DFT results

1. Ni2GeSi [P2_1/m]: PBEsol shear modulus G 77 GPa, elastic modulus 200 GPa